Task: estimate the r2SCAN-D4//ωB97X-D3(BJ) result for the dissociation of an isolated TaClBr3 molecule into TaClBr2 and Br⁻ upon capture of a free electron (remark: not checked against measurements; a ground state's spin is unsure).
Answer: reaction threshold energy from thermochemistry at 0 K 0.58 eV

Task: estimate the r2SCAN-D4//ωB97X-D3(BJ) result for the dissociative attachment of a free electron to IO2 (gas phase, products IO⁻ and O) (remark: not checked against measurements).
Answer: reaction threshold energy from thermochemistry at 0 K 0.49 eV

Q: What does PBE0-D3(BJ)//ωB97X-D3(BJ) give for the gas-phase dissociative electron attachment e⁻ + GeFCl2 → GeCl2 + F⁻ (remark: not checked against measurements)?
A: The reaction threshold energy from thermochemistry at 0 K is -0.08 eV.

Q: What does r2SCAN-D4//ωB97X-D3(BJ) give for the gas-phase ion-pair formation e⁻ + AsH2(NEt2) → AsH2⁻ + NEt2⁺ (rearranged) + e⁻ (remark: not checked against measurements)?
A: The reaction threshold energy from thermochemistry at 0 K is 6.05 eV.

Q: What does ωB97M-V//ωB97X-D3(BJ) give for the gas-phase ion-pair formation e⁻ + Ru(allyl)I → RuI⁻ + allyl⁺ + e⁻ (remark: not checked against measurements)?
A: The reaction threshold energy from thermochemistry at 0 K is 9.49 eV.

Q: What does PBE0-D3(BJ)//ωB97X-D3(BJ) give for the gas-phase dissociative electron attachment e⁻ + SnCl3(NC4H8) → SnCl3 + NC4H8⁻ (ligand: pyrrolidino) (remark: not checked against measurements)?
A: The reaction threshold energy from thermochemistry at 0 K is 1.89 eV.

Task: estimate the ωB97M-V//ωB97X-D3(BJ) result for the GaCl2⁻ + NH3⁺ ion-pair channel of gas-phase GaCl2(NH3) under electron impact (remark: not checked against measurements).
Answer: reaction threshold energy from thermochemistry at 0 K 7.92 eV

Q: What does PBE0-D3(BJ)//ωB97X-D3(BJ) give for the gas-phase ion-pair formation e⁻ + NMe2Pr → CH3NCH2CH2CH3⁺ (rearranged) + CH3⁻ + e⁻ (parent molecule: N,N-dimethylpropylamine) (remark: not checked against measurements)?
A: The reaction threshold energy from thermochemistry at 0 K is 8.35 eV.

Task: estimate the B2GP-PLYP-D3(BJ)//ωB97X-D3(BJ) result for the gas-phase dissociative ionization e⁻ + InH2(OH2) → InH(OH2)⁺ + H + 2 e⁻ (remark: not checked against measurements).
Answer: reaction threshold energy from thermochemistry at 0 K 8.56 eV

Task: estimate the ωB97M-V//ωB97X-D3(BJ) result for the electron-induced heterolytic cleavage HNiPr2 → (CH3)2CHNHC(CH3)2⁺ + H⁻ in the gas phase (parent molecule: diisopropylamine) (remark: not checked against measurements).
Answer: reaction threshold energy from thermochemistry at 0 K 7.80 eV

Q: What does PBE0-D3(BJ)//ωB97X-D3(BJ) give for the gas-phase dissociative ionization e⁻ + InCl2(OMe) → InCl(OMe)⁺ + Cl + 2 e⁻ (remark: not checked against measurements)?
A: The reaction threshold energy from thermochemistry at 0 K is 11.42 eV.

Q: What does B2GP-PLYP-D3(BJ)//ωB97X-D3(BJ) give for the gas-phase dissociative ionization e⁻ + Si(OH)2(OEt) → Si(OH)2 + OEt⁺ (rearranged) + 2 e⁻ (remark: not checked against measurements)?
A: The reaction threshold energy from thermochemistry at 0 K is 9.17 eV.